Simulation summary

At the RPBE + defect scattering theory level, V<sub>Ru</sub> in Ru<sub>2</sub>Si in Pnma, No. 62 (the 4c Ru site whose nearest neighbor is Si at 2.45 Å) (remark: not checked against measurements) shows a Δρ<sub>0</sub>,avg/c in the dilute limit of 33.5 μΩ cm per at.%.

At the RPBE + defect scattering theory level, C<sub>i</sub> in Zr<sub>2</sub>Si in I4/mcm, No. 140 (remark: not checked against measurements) shows a Δρ<sub>0</sub>,avg/c in the dilute limit of 35.0 μΩ cm per at.%.

At the r2SCAN + defect scattering theory level, W<sub>Si</sub> in Mo<sub>3</sub>Si in Pm-3n, No. 223 (remark: not checked against measurements) shows a dilute-limit defect resistivity per at.% of 20.4 μΩ cm per at.%.

According to r2SCAN + defect scattering theory, Al on Co's site in CoSi2 in Fm-3m (remark: not checked against measurements) has a dilute-limit defect resistivity per at.% of 4.85 μΩ cm per at.%.